First-principles data

Task: estimate the DFT-PBEsol result for Br on As's site in zinc-blende InAs (F-43m) (charge +2) (remark: the host's gap nearly or wholly closes in this functional).
Answer: on-site IFC of Br (isotropic) 2.0 eV/Å²